Calculated properties

According to r²SCAN, MnP-type PdSi (Pnma) (-3% biaxial strain in the (001) plane, other dimensions held) has a minimum optical phonon frequency ω_min at the Γ point (imaginary modes negative) of 106.0 1/cm.

According to PBEsol, Hf₂Ta₃N₄ (No. 164) has a minimum optical phonon frequency ω_min at the Γ point (imaginary modes negative) of 55.78 1/cm.

At the r²SCAN level, Na₂Sc₂S₃Te (No. 5) (remark: doubtful: it relaxed to a cell whose proportions differ from the given one's by over 8%) shows a minimum optical phonon frequency ω_min at the Γ point (imaginary modes negative) of 65.55 1/cm, an average ε∞ of 4.419 and a long-wavelength index of refraction (isotropic average) of 2.102.

According to HSE06, AuGaO₂ (No. 194) has a minimum optical phonon frequency ω_min at the Γ point (imaginary modes negative) of 50.55 1/cm.

At the PBEsol level, Zr₆Al₃CN₂ (No. 12) shows a minimum optical phonon frequency ω_min at the Γ point (imaginary modes negative) of 125.0 1/cm.

According to r²SCAN, Na₂PbSnCl₆ (No. 146) (-3% uniaxial strain along [0001]) has a minimum optical phonon frequency ω_min at the Γ point (imaginary modes negative) of 53.11 1/cm, an average ε∞ of 3.389, a long-wavelength index of refraction (isotropic average) of 1.841 and a birefringence (ne − no) of -0.020.

According to r²SCAN, SrN₆ (No. 70) (at 7.5 GPa) has a minimum optical phonon frequency ω_min at the Γ point (imaginary modes negative) of -74.20 1/cm.

At the LDA level, AgZn2InO4 (I-42m) (-3% uniaxial strain along [110]) shows a minimum optical phonon frequency ω_min at the Γ point (imaginary modes negative) of 26.80 1/cm.

According to HSE06, HfZrNb₂Ge₂ (No. 107) has a minimum optical phonon frequency ω_min at the Γ point (imaginary modes negative) of 107.3 1/cm.

At the PBEsol level, RuAsSe (No. 14) shows a minimum optical phonon frequency ω_min at the Γ point (imaginary modes negative) of 115.0 1/cm, an isotropic average of the lattice thermal conductivity tensor at 300 K of 28.31 W/mK and an isotopically pure lattice thermal conductivity κ_pure at 300 K, averaged over x, y and z of 30.86 W/mK.

According to PET-OMAD-S (machine-learned potential), AgIn2AsSe2 (I-4m2) has a minimum optical phonon frequency ω_min at the Γ point (imaginary modes negative) of 37.30 1/cm.

At the HSE06 level, matlockite-type BaFCl (P4/nmm) (+3.6% shear strain between [001] and [110]) shows a minimum optical phonon frequency ω_min at the Γ point (imaginary modes negative) of 79.30 1/cm.

At the r²SCAN level, YSeO₃F (No. 11) shows a minimum optical phonon frequency ω_min at the Γ point (imaginary modes negative) of 49.32 1/cm, an average ε∞ of 2.814 and a long-wavelength index of refraction (isotropic average) of 1.677.

At the r2SCAN+D3(BJ) level, InGaSe₂I₂ (No. 8) (-1.5% biaxial strain in the (010) plane) shows a minimum optical phonon frequency ω_min at the Γ point (imaginary modes negative) of 29.91 1/cm.

According to r²SCAN, CsMg4P3 (P4/mmm) (on the lattice of CsMg4As3) has a minimum optical phonon frequency ω_min at the Γ point (imaginary modes negative) of 26.89 1/cm, an average ε∞ of 5.692 and a long-wavelength index of refraction (isotropic average) of 2.386.

According to r2SCAN+D3(BJ), Li₂RuCl₆ (No. 148) (remark: doubtful: the run may have ended in a false, metastable or unconverged electronic or spin state) has a minimum optical phonon frequency ω_min at the Γ point (imaginary modes negative) of -550.0 1/cm.